amorphous In-Ga-Zn-O (In:Ga:Zn = 1:3:2), Zn atom (bonded to 4 O; 2.96 Å from the defect) at an O vacancy (charge 0; the missing O was bonded to 1 Ga and 3 Zn; nearest metals Zn at 1.2 Å, Ga at 1.4 Å, Zn at 3.0 Å, Zn at 3.2 Å and Ga at 3.2 Å)
functional: HSE06 on r²SCAN geometries
remark: such values missed their lab check; a learned potential made the glass; includes a lasting rearrangement of the glass
quadrupole coupling C_Q of ⁶⁷Zn: 38.1 MHz

amorphous GaZnO_x (Ga/Zn = 1/1), Zn atom (bonded to 4 O; 3.64 Å from the defect) at an O vacancy (charge 0; the missing O was bonded to 2 Ga and 1 Zn; nearest metals Ga at 1.2 Å, Ga at 1.7 Å, Zn at 2.7 Å, Ga at 3.1 Å and Zn at 3.3 Å)
functional: LAK on r²SCAN geometries
remark: such values missed their lab check; a learned potential made the glass
quadrupole coupling C_Q of ⁶⁷Zn: 24.6 MHz

amorphous InZnO_x (In/Zn = 1/5), Zn atom (bonded to 4 O; 2.68 Å from the defect) at interstitial H (charge -1; as a hydroxyl; nearest metals Zn at 2.4 Å, Zn at 2.6 Å, Zn at 2.7 Å, Zn at 2.9 Å and Zn at 3.0 Å)
functional: LAK on r²SCAN geometries
remark: such values missed their lab check; a learned potential made the glass; it may ionize in a larger cell; metals trap two of the electrons, and in HSE06 such forms are almost never as stable as charge +1
quadrupole coupling C_Q of ⁶⁷Zn: 20.2 MHz

amorphous In-Ga-Zn oxide (In:Ga:Zn = 1:3:6), Zn atom (bonded to 4 O at 1.92 to 2.06 Å), defect-free, quenched sample 8
functional: LAK on r²SCAN geometries
remark: such values missed their lab check; a learned potential made the glass
quadrupole coupling C_Q of ⁶⁷Zn: -20.0 MHz

amorphous InZnO_x (In/Zn = 1/1), Zn atom (bonded to 4 O; 3.48 Å from the defect) at interstitial H (charge -1; as a hydroxyl; nearest metals In at 2.6 Å, Zn at 2.6 Å, In at 2.6 Å, In at 2.9 Å and Zn at 2.9 Å)
functional: r2SCAN meta-GGA
remark: such values missed their lab check; a learned potential made the glass; metals trap two of the electrons, and in HSE06 such forms are almost never as stable as charge +1; includes a lasting rearrangement of the glass
quadrupole coupling C_Q of ⁶⁷Zn: 20.7 MHz
field-gradient asymmetry η: 0.44

amorphous In-Zn oxide (In:Zn = 1:3), Zn atom (bonded to 4 O; 3.83 Å from the defect) at an O vacancy (charge +2; the missing O was bonded to 2 In and 1 Zn; nearest metals In at 2.4 Å, In at 2.4 Å, Zn at 2.7 Å, Zn at 3.0 Å and Zn at 3.4 Å)
functional: HSE06 on r²SCAN geometries
remark: such values missed their lab check; a learned potential made the glass
quadrupole coupling C_Q of ⁶⁷Zn: -33.8 MHz

amorphous In-Ga-Zn-O (In:Ga:Zn = 5:1:6), Zn atom (bonded to 5 O; to 4 O without the defect; 3.97 Å from the defect) at interstitial H (charge -1; as H on metal; nearest metals Zn at 1.7 Å, In at 1.9 Å, Zn at 2.2 Å, Zn at 3.3 Å and Zn at 3.3 Å)
functional: HSE06 on r²SCAN geometries
remark: such values missed their lab check; a learned potential made the glass; usually not the lowest form at this charge; the sign means little, as η is near 1
quadrupole coupling C_Q of ⁶⁷Zn: -19.3 MHz

amorphous In-Ga-Zn-O (In:Ga:Zn = 2:1:3), Zn atom (with a share of the trapped electrons; neighbours O at 2.02, 2.08 and 2.10 Å; nearest metal Zn at 2.43 Å; 1.63 Å from the defect) at an O vacancy (charge 0; the missing O was bonded to 1 In, 1 Ga and 2 Zn; nearest metals Zn at 1.6 Å, Zn at 1.6 Å, In at 2.0 Å, Ga at 2.3 Å and Zn at 3.3 Å)
functional: r2SCAN meta-GGA
remark: such values missed their lab check; a learned potential made the glass
quadrupole coupling C_Q of ⁶⁷Zn: 21.7 MHz
field-gradient asymmetry η: 0.06

amorphous GaZnO_x (Ga/Zn = 1/5), Zn atom (bonded to 4 O; 3.04 Å from the defect) at interstitial H (charge -1; as H on metal; nearest metals Zn at 1.6 Å, Zn at 1.8 Å, Zn at 3.0 Å, Zn at 3.0 Å and Zn at 3.2 Å)
functional: r2SCAN meta-GGA
remark: such values missed their lab check; a learned potential made the glass; usually not the lowest form at this charge
quadrupole coupling C_Q of ⁶⁷Zn: 32.7 MHz
field-gradient asymmetry η: 0.53

amorphous In-Zn oxide (In:Zn = 1:2), Zn atom (bonded to 4 O; 2.90 Å from the defect) at interstitial H (charge -1; as a hydroxyl; nearest metals Zn at 2.2 Å, In at 2.5 Å, Zn at 2.5 Å, Zn at 2.6 Å and Zn at 2.7 Å)
functional: LAK on r²SCAN geometries
remark: such values missed their lab check; a learned potential made the glass; it may ionize in a larger cell; metals trap two of the electrons, and in HSE06 such forms are almost never as stable as charge +1; includes a lasting rearrangement of the glass
quadrupole coupling C_Q of ⁶⁷Zn: -13.7 MHz

amorphous GaZnO_x (Ga/Zn = 1/2), Zn atom (bonded to 4 O; 3.21 Å from the defect) at an O vacancy (charge +2; the missing O was bonded to 4 Zn; nearest metals Zn at 2.4 Å, Zn at 2.5 Å, Zn at 2.7 Å, Zn at 2.8 Å and Zn at 3.2 Å)
functional: LAK on r²SCAN geometries
remark: such values missed their lab check; a learned potential made the glass; the sign means little, as η is near 1
quadrupole coupling C_Q of ⁶⁷Zn: 27.0 MHz

amorphous In-Zn oxide (In:Zn = 2:1), Zn atom (bonded to 5 O at 1.97 to 2.19 Å), defect-free, quenched sample 5
functional: LAK on r²SCAN geometries
remark: such values missed their lab check; a learned potential made the glass; the sign means little, as η is near 1
quadrupole coupling C_Q of ⁶⁷Zn: -14.8 MHz